Calculated properties

Calculations on hexagonal Ni2TiSi(0001) surface in P63/mmc, No. 194 with r2SCAN (remark: on the Ti side of (0001), S next to Ti, H to Ni) yield an energy of H2S's fragments side by side in r2SCAN of -3.43 eV. Calculations on monoclinic Ca3CePt4(0 0 1) surface in Pm, No. 6 with r2SCAN (remark: on the Ca side of (001), S next to Ca and Pt, H to Pt) yield an energy of H2S's fragments side by side in r2SCAN of -1.96 eV.